First-principles data

crystal & case & method & remark & log10 of the rate constant from the adsorbed state in s⁻¹ at 250 °C \\
\hline
a-SiO$_2$ with an OH site density of 4.1 sites/nm² & reaction [C2H3O2]* + Ta(NMe2)5 → NMe2* + [C2H3O2]Ta(NMe2)4 (Ta(NMe2)5 = pentakis(dimethylamido)tantalum) at a full inhibitor layer of acetic acid (bound by AcOH + OH* → C2H3O2* + H2O; 3.4 per nm²), less one molecule per cell,, A = 1.45 nm², P = 10 Pa & transition-state theory on rev-vdW-DF2//r2SCAN+rVV10 & not checked against measurements; an unconfirmed saddle; one patch of a glass that a learned potential made; the slab has a lower form; with estimated vibrations & -1.2 \\